Hf2IrPtCu2Al2 (P-4m2) | PET-MAD-S 1.6 (machine-learned potential) | GH: 38.21 GPa | isotropic Young's modulus in the Voigt–Reuss–Hill (VRH) scheme: 106.2 GPa | C11: 216.9 GPa | C12: 122.8 GPa | C13: 142.4 GPa | C33: 195.8 GPa
YScInN3 (P3m1) | DFT-PBEsol | softest optical mode frequency at q = 0 (negative if unstable): 104.1 1/cm | direction-averaged optical dielectric constant: 9.373 | orientationally averaged refractive index in the long-wavelength limit: 3.062
SrCaIr2Fe2Sn4 (C222, orthorhombic) | MS-B86bl (remark: not the ground state; doubtful: it includes the strain energy of another functional's geometry) | formation energy from the elements: -0.21 eV per atom
MgZnGe2P4 (I-4) | DFT-PBEsol | C13: 58.89 GPa | C33: 106.1 GPa | C44: 51.26 GPa | Poisson's ratio (Hill): 0.281 | isotropic aggregate VP: 5.951 km/s | vt (polycrystal): 3.283 km/s
Ga4BAs5 (I-4m2, tetragonal) | DFT-PBEsol | softest optical mode frequency at q = 0 (negative if unstable): 59.10 1/cm
Rb2CdF4 (I4/mmm, tetragonal), -0.8% (001) biaxial strain | r²SCAN+D3(BJ)-ATM | static εr: 9.3
Pb2CdI6 (P-31m) | DFT (LDA) | calculated smallest valence-to-conduction band gap at the same k-point: 2.383 eV
Li2HgI4 (P-42m) | DFT-PBEsol | C13: 11.41 GPa | C33: 17.96 GPa | C44: 8.27 GPa | Poisson's ratio (Hill): 0.317 | isotropic aggregate VP: 1.994 km/s | vt (polycrystal): 1.033 km/s
Sr2AgZn (Amm2, orthorhombic) | DFT (r2SCAN) | electronic DOS in a window of about ±0.2 eV centered on the Fermi energy: 0.666 states/eV per atom | average band velocity magnitude at EF: 4.394 10⁵ m/s
Hf6N2O (P-31m) | SevenNet-0 (machine-learned potential) | GH: 49.31 GPa | isotropic Young's modulus in the Voigt–Reuss–Hill (VRH) scheme: 135.7 GPa | C11: 269.0 GPa | C12: 139.7 GPa | C13: 143.5 GPa | C33: 244.2 GPa
CsKRb2Li4Te4 (I4mm), -0.75% biaxial strain in the (001) plane | DFT (r2SCAN) | energy difference ΔE with respect to the unstrained lattice: 0.397 meV per atom | average in-plane stress (σxx + σyy)/2 (tensile > 0): -0.259 GPa
Zr4S5Te3 (P3m1) | optB88-vdW (remark: doubtful: it includes the strain energy of another functional's geometry) | formation energy from the elements: -1.43 eV per atom
Hf3Ta5V4 (I4mm, tetragonal) | PET-OMat-S (machine-learned potential) | GH: 33.48 GPa | isotropic Young's modulus in the Voigt–Reuss–Hill (VRH) scheme: 93.41 GPa | maximum zone-centre vibrational frequency of the computational cell: 248.4 1/cm | mixing energy relative to Ta2V and Hf2V in the P4/nmm structure: 39.75 meV per atom | Poisson's ratio (Hill): 0.395 | isotropic aggregate VP: 3.881 km/s
SrAgAsO4 (Cmcm) | DFT-PBEsol | bulk modulus K: 86 GPa
MgGe2O5 (Cmcm, orthorhombic) | DFT-PBEsol | softest optical mode frequency at q = 0 (negative if unstable): 113.7 1/cm | direction-averaged optical dielectric constant: 3.870 | Tr(κL)/3 at room temperature: 7.466 W/mK | lattice thermal conductivity (κxx + κyy + κzz)/3 at room temperature with one isotope per element: 7.527 W/mK | orientationally averaged refractive index in the long-wavelength limit: 1.967
KAgSnCl6 (P312, trigonal) | PBEsol+SOC (remark: doubtful: it includes the strain energy of another functional's geometry) | formation energy from the elements: -1.11 eV per atom